When the point defect Er_Mo in 2H-molybdenum diselenide is calculated with DD-RSH-CAM (remark: the carriers may be the host's own; this method missed its lab check on levels), the zero phonon line (electron capture at charge 0) is 1.09 eV, the relaxation energy (electron capture at charge 0) is 0.03 eV, the emission peak if radiative (electron capture at charge 0) is 1.06 eV and the emission width at 300 K (electron capture at charge 0) is 0.09 eV.

We ran r2SCAN+rVV10 with HSE06 band edges on interstitial C in orthorhombic Sb2Se3 [Pnma] (remark: a lower state may be missing) and found that its zero phonon line (electron capture at charge +4) is 0.80 eV, its relaxation energy (electron capture at charge +4) is 0.24 eV, its mean phonon energy (electron capture at charge +4) is 22 meV, its lower bound on the Huang Rhys factor (electron capture at charge +4) is 10.9, its classical barrier to nonradiative capture (electron capture at charge +4) is 0.32 eV and its emission width at 300 K (electron capture at charge +4) is 0.27 eV.

When the point defect Ru_Al in ordered Ga0.75Al0.25P [P-43m, no. 215] (ordered alloy) is calculated with r2SCAN with HSE06 band edges, the zero phonon line (electron capture at charge +1) is 1.16 eV, the relaxation energy (electron capture at charge +1) is 0.20 eV, the mean phonon energy (electron capture at charge +1) is 30 meV, the lower bound on the Huang Rhys factor (electron capture at charge +1) is 6.9, the classical barrier to nonradiative capture (electron capture at charge +1) is 1.13 eV and the emission width at 300 K (electron capture at charge +1) is 0.25 eV.

We ran HSE06 on Rh on Zr's site in ZrSiO4 [I41/amd] and found that its zero phonon line (electron capture at charge 0) is 4.77 eV, its relaxation energy (electron capture at charge 0) is 0.87 eV, its mean phonon energy (electron capture at charge 0) is 97 meV, its lower bound on the Huang Rhys factor (electron capture at charge 0) is 9.0, its classical barrier to nonradiative capture (electron capture at charge 0) is 4.37 eV and its emission peak if radiative (electron capture at charge 0) is 3.90 eV.